DFT results

Within PBE+D3, CdSnO2 [P4/nmm] is found to have a theoretical bandgap energy of 0.00 eV.